Zr2Ni3CuGa2 (P3m1, trigonal), (11-20) facet, 8.2 Å film by DFT (PBEsol) -> WF 4.4 eV
Ti4NbMo3C4 (R3m), neutral H interstitial, 24-atom cell, from the pure elements by hybrid DFT (HSE06) (remark: doubtful: it includes the strain energy of another functional's geometry) -> E_f -0.7 eV
Sr2Pd4Ge3Si (P-4m2, tetragonal) by DFT (r2SCAN) -> a 4.380 Å, unit cell dimension c 10.16 Å
K2NbCl2Br4 (C2/m, monoclinic) by PET-MAD-S 1.6 (machine-learned potential) (remark: without LO-TO splitting) -> highest Γ-point phonon frequency 316 1/cm
CuAgZnSnS4 (I-4) by vdW-DF-cx -> mean atomic volume 22 A^3/atom
NiAl2 (I4/mmm, tetragonal) by DFT (r2SCAN) -> a 3.997 Å, unit cell dimension c 11.19 Å, ρ_calc 4.187 g/cm^3, average nearest-neighbor distance 2.425 Å, shortest nearest-neighbor distance 2.395 Å
Sr4Mg2In6Al7Cd (C2), close pair by DFT (r2SCAN) -> density of electronic states g(E) within roughly 0.4 eV on either side of the Fermi level 0.259 states/eV per atom
Sc2Ni4GaGe3 (P-4m2, tetragonal) by DFT (PBEsol) -> density of electronic states g(E) within roughly 0.4 eV on either side of the Fermi level 0.614 states/eV per atom
Sc3RhAl3Sn2 (P-62m, hexagonal), (10-10) facet, 18.0 Å film by DFT (PBEsol) -> density of electronic states g(E) within roughly 0.2 eV on either side of the Fermi level 0.437 states/eV per atom
Fe4CoAl2 (R-3m) by vdW-DF2 -> density of electronic states g(E) within roughly 0.2 eV on either side of the Fermi level 0.873 states/eV per atom, spin polarisation near the Fermi level -17.66 %, maximum site-projected spin moment 2.173 Bohr magnetons
FeCoAl2 (P4/mmm, tetragonal), zinc dopant on a cobalt site, 1 in 8 by DFT (PBEsol) -> density of electronic states g(E) within roughly 0.4 eV on either side of the Fermi level 0.851 states/eV per atom, spin polarisation near the Fermi level -14.01 %, M_tot per cell 1.481 Bohr magnetons, maximum site-projected spin moment 0.234 Bohr magnetons
V2OH2F2 (C2/c, monoclinic) by DFT (r2SCAN) -> formation energy -1.8 eV/atom
TaMoSi (Pnma) by DFT (r2SCAN) -> a 6.799 Å, lattice constant b 3.367 Å, unit cell dimension c 8.057 Å, ρ_calc 10.98 g/cm^3, average nearest-neighbor distance 2.516 Å, shortest nearest-neighbor distance 2.462 Å
quaternary Heusler CrFeCoGe (F-43m, cubic), (110) facet, 8.0 Å film by BEEF-vdW (remark: doubtful) -> magnetic moment per atom 0.4 μ_B/atom
molybdenum monoarsenide (P-6m2, hexagonal), (11-20) facet, 5.0 Å film by hybrid DFT (HSE06) (remark: doubtful: it includes the strain energy of another functional's geometry) -> surface energy σ 1.6 J/m^2
orthorhombic magnesium metasilicate perovskite, bromine dopant on an oxygen site (4-fold site), 1 in 24 by GW (G0W0@r²SCAN) -> calculated largest gap near E_F 5.439 eV, calculated energy gap between occupied and unoccupied states 1.513 eV [experimental value: undoped MgSiO3 (enstatite, Pbca): band gap = 8.8 eV (300 K, normal-incidence specular reflectance)]
TiZrCN (R3m, rhombohedral), neutral titanium monovacancy, 28-atom cell, from the pure elements by SG4 (remark: doubtful: it includes the strain energy of another functional's geometry) -> E_f 6.4 eV
V2GaC (R-3m), (11-20) surface, 4.4 Å film by DFT (PBEsol) -> WF 4.2 eV
W4SnS10 (Cm, monoclinic) by HSE06+D3(BJ) (remark: doubtful: the gap is so narrow that the bands may be inverted) -> hole effective mass (harmonic mean over directions) 1.609 m0
Pb4SSe2Te (Cmmm), neutral Pb-on-Te antisite, 32-atom cell by DFT (r2SCAN) -> M_tot per cell 2 Bohr magnetons, maximum site-projected spin moment 0.580 Bohr magnetons
BaNi2Ga2 (I4/mmm, tetragonal), neutral boron in an interstitial position, 25-atom cell by hybrid DFT (HSE06) -> density of electronic states g(E) within roughly 0.4 eV on either side of the Fermi level 0.461 states/eV per atom
Bi6MoO12 (R-3, rhombohedral) by AK13 -> average electronic part of the relative permittivity 5.831, long-wavelength index of refraction (isotropic average) 2.415
YbCuBi (P63mc), (10-10) surface, 4.0 Å film by DFT (r2SCAN) -> average nearest-neighbor distance 2.683 Å, film thickness (nucleus to nucleus) 2.771 Å, shortest nearest-neighbor distance 2.552 Å
Zr4N4BrClI2 (Fmm2, orthorhombic) by BEEF-vdW (remark: doubtful) -> hole effective mass (harmonic mean over directions) 0.470 m0